Task: estimate the r2SCAN+rVV10 result for a 6-layer stack of BN in Ab Bc Ab Bc Ab Bc stacking (bottom-up stacking notation, uppercase anions) (remark: not checked against measurements).
Answer: E$_v$(K) vs. top-surface vacuum level -5.976 eV, VBM weight on layer 1 from the bottom 97 %, VBM weight on layer 2 from the bottom 0.00 %, VBM weight on layer 3 from the bottom 2 %, VBM weight on layer 4 from the bottom 0.00 % and VBM weight on layer 5 from the bottom 0.00 %

Task: estimate the HSE06 on r2SCAN+rVV10 geometries result for a MoS$_2$/MoS$_2$/WS$_2$ trilayer (bottom to top) with AbA BaB AcA stacking (anion positions in capital letters, lowest plane first, strained to remove the lattice mismatch) (remark: not checked against measurements).
Answer: E$_{VBM}$(Γ) − E$_{vac}$ (top side) -5.783 eV, VBM weight on layer 1 from the bottom 9 %, VBM weight on layer 2 from the bottom 46 %, VBM weight on layer 3 from the bottom 44 %, K-point conduction-band minimum (CBM) measured from the upper-surface vacuum level -4.248 eV and projected weight of the lowest-energy conduction band state on layer 1 from the bottom 0.00 %

Task: estimate the rev-vdW-DF2 result for a single PtS$_2$ sheet on a polar monolayer Ga$_2$S$_3$ substrate of the α-In$_2$Se$_3$ structure type (1×1 PtS$_2$ on the octahedral side of a 1×1 polar layer, the latter strained to match with its dipole pointing away from the interface) (remark: not checked against measurements).
Answer: E$_v$ vs. top-surface vacuum level -6.396 eV and conduction band edge with respect to the vacuum level above the slab -5.282 eV

Task: estimate the optB86b-vdW result for a bilayer of α-In2Se3 (fourfold side up) on α-In2Se3 (fourfold side down) in AbBcA BaCcB stacking (at +4% biaxial strain, sites lettered from the bottom, anions in capitals) (remark: not checked against measurements; rough, as the gap is nearly or fully closed).
Answer: E$_v$ vs. top-surface vacuum level -5.200 eV and conduction band edge with respect to the vacuum level above the slab -5.089 eV

Task: estimate the optB86b-vdW result for 4-layer WS$_2$ with AbA CaC AbA BcB stacking (bottom-up stacking notation, uppercase anions) (remark: not checked against measurements).
Answer: E$_v$ vs. top-surface vacuum level -5.419 eV and conduction band edge with respect to the vacuum level above the slab -4.266 eV

Task: estimate the r2SCAN+rVV10 result for an antiparallel bilayer of PtSe2 in AbC AcB stacking (at -4% biaxial strain, sites lettered from the bottom, anions in capitals) (remark: not checked against measurements).
Answer: valence band edge E$_v$ relative to the upper vacuum level (at fractional position 0.23 along the line from Γ to K) -5.472 eV, VBM weight on layer 1 from the bottom 55 %, VBM weight on layer 2 from the bottom 45 %, vacuum-aligned CBM at fractional position 0.73 along Γ→K (top-side vacuum reference) -4.532 eV, projected weight of the lowest-energy conduction band state on layer 1 from the bottom 34 % and projected weight of the lowest-energy conduction band state on layer 2 from the bottom 66 %

Task: estimate the optB86b-vdW result for a parallel bilayer of ZrS2 on H-MoTe2 in AbA BcA stacking (anion positions in capital letters, lowest plane first, strained to remove the lattice mismatch) (remark: not checked against measurements; rough, as the gap is nearly or fully closed).
Answer: E$_v$ vs. top-surface vacuum level -5.572 eV and conduction band edge with respect to the vacuum level above the slab -5.579 eV

Q: What does HSE06 on r2SCAN+rVV10 geometries give for a Janus Te–Mo–S monolayer (H-MoSTe) placed Te face down on single-layer WSe$_2$ with the AbA CbC stacking pattern (anion positions in capital letters, lowest plane first, strained to remove the lattice mismatch) (remark: not checked against measurements)?
A: The E$_{VBM}$(Γ) − E$_{vac}$ (top side) is -6.378 eV, the VBM weight on layer 1 from the bottom is 1 %, the VBM weight on layer 2 from the bottom is 99 %, the K-point conduction-band minimum (CBM) measured from the upper-surface vacuum level is -5.107 eV, the projected weight of the lowest-energy conduction band state on layer 1 from the bottom is 100 % and the projected weight of the lowest-energy conduction band state on layer 2 from the bottom is 0.00 %.

Task: estimate the rev-vdW-DF2 with spin-orbit coupling result for a parallel heterobilayer of SnSe$_2$ on ZrSe$_2$ with AbC BcA stacking (anion positions in capital letters, lowest plane first, strained to remove the lattice mismatch) (remark: not checked against measurements).
Answer: E$_{VBM}$(Γ) − E$_{vac}$ (top side) -5.754 eV, VBM weight on layer 1 from the bottom 96 %, VBM weight on layer 2 from the bottom 4 %, CB edge position (M point) vs. top vacuum level -5.543 eV, projected weight of the lowest-energy conduction band state on layer 1 from the bottom 52 % and projected weight of the lowest-energy conduction band state on layer 2 from the bottom 48 %

Task: estimate the LDA result for few-layer MoS$_2$ (N = 4, stacking order AbA BcB CbC AcA) (bottom-up stacking notation, uppercase anions) (remark: not checked against measurements).
Answer: E$_v$ vs. top-surface vacuum level -5.385 eV and conduction band edge with respect to the vacuum level above the slab -4.524 eV

Task: estimate the LDA result for 2L SnSe$_2$ with antiparallel AbC-AcB stacking order (ε$_{xx}$ = ε$_{yy}$ = -4%, atomic planes listed from the bottom, A/B/C for anions and a/b/c for cations) (remark: not checked against measurements).
Answer: E$_v$ vs. top-surface vacuum level -5.553 eV and conduction band edge with respect to the vacuum level above the slab -5.312 eV

Q: What does HSE06 on r2SCAN+rVV10 geometries give for a single layer of Ga$_2$Se$_3$ adopting an α-In$_2$Se$_3$-type lattice (under -1% biaxial strain, relaxed from a polar initial structure, fourfold-coordinated metal at the bottom and sixfold-coordinated metal on top) (remark: not checked against measurements)?
A: The valence-band maximum (VBM) aligned to the vacuum above the slab (at a fraction 0.28 of the Γ→M line) is -6.541 eV and the CB edge position (M point) vs. top vacuum level is -4.652 eV.

Q: What does HSE06 on r2SCAN+rVV10 geometries give for a 3-layer stack of WSi2N4 in AbBcBbA BcCaCcB AbBcBbA stacking (bottom-up stacking notation, uppercase anions) (remark: not checked against measurements)?
A: The E$_{VBM}$(Γ) − E$_{vac}$ (top side) is -5.541 eV, the VBM weight on layer 1 from the bottom is 43 %, the VBM weight on layer 2 from the bottom is 14 %, the VBM weight on layer 3 from the bottom is 43 %, the K-point conduction-band minimum (CBM) measured from the upper-surface vacuum level is -2.956 eV and the projected weight of the lowest-energy conduction band state on layer 1 from the bottom is 0.00 %.

Task: estimate the r2SCAN result for an SnS-type monolayer of GeS (at -1% biaxial strain, relaxed from a polar start) (remark: not checked against measurements).
Answer: E$_v$ vs. top-surface vacuum level -5.332 eV and conduction band edge with respect to the vacuum level above the slab -3.368 eV

Task: estimate the LDA result for 1L-MoSSe on 1L-MoSe$_2$ (AbA/BaB, Se-Mo-S bottom to top) (anion positions in capital letters, lowest plane first, strained to remove the lattice mismatch) (remark: not checked against measurements).
Answer: E$_v$ vs. top-surface vacuum level -6.019 eV and conduction band edge with respect to the vacuum level above the slab -4.899 eV

Q: What does rev-vdW-DF2 with spin-orbit coupling give for a single GaS sheet placed on a single polar sheet of CuInP$_2$S$_6$ (polar layer strained into a √3×√3 on 1×1 coincidence cell at 30° rotation, its side without copper facing GaS and its dipole pointing the opposite way) (remark: not checked against measurements)?
A: The valence band maximum relative to the vacuum above (at 0.53 of the way from Γ to M in the supercell's folded zone) is -6.350 eV, the VBM weight on layer 1 from the bottom is 11 %, the VBM weight on layer 2 from the bottom is 89 %, the conduction band edge E$_c$ at the supercell Γ point with respect to the vacuum above the slab is -5.108 eV, the projected weight of the lowest-energy conduction band state on layer 1 from the bottom is 97 % and the projected weight of the lowest-energy conduction band state on layer 2 from the bottom is 3 %.